Crystal & Space group & Case & Functional & Remark & Result \\
\hline
3C-SiC & F-43m & Ni on Si's site, 3C polytype, charge 0, spin 1, about Cs symmetry & HSE06 & - & summed spin population Σρ(C) 0.55 electrons; summed spin population Σρ(Ni) 1.33 electrons; summed spin population Σρ(Si) 0.12 electrons \\
ZrHfO$_{4}$ & Pc, #7 & Ti–C complex (Ti$_{\mathrm{Hf}}$–C$_{\mathrm{O}}$), polar orthorhombic phase, alternating Hf/Zr (001) layers, charge state -1, S = 1/2, O site coordinated by 2 Hf and 1 Zr (average distance 2.11 Å), approximately C1 symmetry & HSE06 & this charge is never the stable one & summed spin population Σρ(C) 0.68 electrons; summed spin population Σρ(Hf) 0.01 electrons; summed spin population Σρ(O) 0.20 electrons; summed spin population Σρ(Ti) 0.09 electrons; summed spin population Σρ(Zr) 0.02 electrons \\
diamond (C) & - & substitutional Y (Y$_{\mathrm{C}}$), q = 0, S = 1/2, approximate Cs symmetry & r2SCAN on HSE06 geometries & - & summed spin population Σρ(C) 0.88 electrons; summed spin population Σρ(Y) 0.12 electrons \\
monoclinic Ga$_{2}$O$_{3}$ & - & Zn–C complex (Zn$_{\mathrm{Ga}}$–C$_{\mathrm{O}}$), charge state 0, S = 1/2, at the Ga site coordinated by 4 O (mean bond length 1.84 Å) and the O site coordinated by 3 Ga (mean bond length 1.87 Å), approximately C1 symmetry & DD-PBE0 on HSE06 geometries & - & summed spin population Σρ(C) 0.66 electrons; summed spin population Σρ(Ga) 0.04 electrons; summed spin population Σρ(O) 0.20 electrons; summed spin population Σρ(Zn) 0.10 electrons \\
Ge & - & H–C complex (H$_{\mathrm{i}}$–C$_{\mathrm{Ge}}$), experimental lattice constants, 0 charge state, S = 1/2, approximate C_3v symmetry & DD-PBE0 on HSE06 geometries & - & summed spin population Σρ(C) 0.06 electrons; summed spin population Σρ(Ge) 0.82 electrons; summed spin population Σρ(H) 0.12 electrons \\
monoclinic HfO$_{2}$ & P2$_{1}$/c, #14 & Lu–C complex (Lu$_{\mathrm{Hf}}$–C$_{\mathrm{O}}$), q = 0, S = 1/2, 3-fold coordinated O site with a mean Hf–O distance of 2.08 Å, approximate C1 symmetry & DD-PBE0 on HSE06 geometries & - & summed spin population Σρ(C) 0.72 electrons; summed spin population Σρ(Hf) 0.07 electrons; summed spin population Σρ(Lu) 0.00 electrons; summed spin population Σρ(O) 0.21 electrons \\
monoclinic ZrO$_{2}$ & - & Nb–C complex (Nb$_{\mathrm{Zr}}$–C$_{\mathrm{O}}$), q = -2, S = 1/2, 4-fold coordinated O site with a mean Zr–O distance of 2.21 Å, approximate C1 symmetry & PBEsol on HSE06 geometries & - & summed spin population Σρ(C) 0.01 electrons; summed spin population Σρ(Nb) 0.54 electrons; summed spin population Σρ(O) 0.21 electrons; summed spin population Σρ(Zr) 0.23 electrons \\